Simulation summary

Q: What does r2SCAN+rVV10 + harmonic transition-state theory on rescaled rev-vdW-DF2 geometries and vibrations give for outward diffusion of O at the ferromagnetic Ni(111) surface (2.1 O atoms/nm², from its most stable site 2.15 to 4.3 Å deep to that up to 2.15 Å deep)?
A: The base-10 logarithm of the rate constant in s⁻¹ at 200 °C is 0.0, the base-10 logarithm of the rate constant in s⁻¹ at 300 °C is 2.2 and the base-10 logarithm of the rate constant in s⁻¹ at 400 °C is 3.8.

Task: estimate the rev-vdW-DF2 result for Co(CO)3 adsorbed on the Si-terminated CoSi2(111) surface precovered with 16.1 Si atoms/nm² (supercell area of 1.12 nm²).
Answer: shortest Co–Si bond length between adsorbate and surface 2.38 Å, shortest C–Si bond length between adsorbate and surface 2.04 Å, longest Co-C bond length in the adsorbate 1.84 Å and longest C-O bond length in the adsorbate 1.18 Å

Q: What does HSE06-D3//r2SCAN+rVV10 give for 3-hexyne adsorbed on hydroxylated monoclinic ZrO2(-111), with 4.5 bridging OH per nm² (0.75 intact molecules per nm²) (remark: not checked against measurements)?
A: The adsorption energy (negative if bound) is -0.95 eV.

Task: estimate the r2SCAN+rVV10 result for one H atom on free-standing monolayer h-BN with a divacancy (remark: r2SCAN+rVV10 missed the one such barrier measured; only between two bound sites, not for getting free; leaving the opening costs more).
Answer: activation energy for crossing the sheet from the site where it lands 0.02 eV